crystal & system & theory & remark & initial-state chemical shift of the O 1s binding energy from its mean in the defect-free film [eV] & O 1s binding energy shift in the initial-state approximation, relative to the same atom without the defect [eV] \\
\hline
a-InGaZnO$_{4}$ (low density, 5.53 g/cc) & O atom (bonded to 3 In; 2.68 Å from the defect) at an O vacancy holding one H (charge +1; as H on metal; the missing O was bonded to 3 In and 1 Ga; nearest metals Ga at 1.9 Å, In at 2.5 Å, In at 2.5 Å, In at 2.6 Å and Ga at 3.3 Å) & r2SCAN & not checked against measurements; a learned potential made the glass; without the cell's charged background, about 0.2 eV higher per unit of positive charge; with the core hole its sign may differ & -0.19 & 0.22 \\